crystal & system & functional & remark & (2-/-) charge transition level above the VBM [eV] & (2-/-) charge transition level below the CBM [eV] \\
\hline
baddeleyite-type HfO$_{2}$ & Fe replacing Hf, spin-polarized, total moment 5 μB at charge state -1 and 4 μB at charge state -2 & HISS & this method missed its lab check & 3.84 & 2.74 \\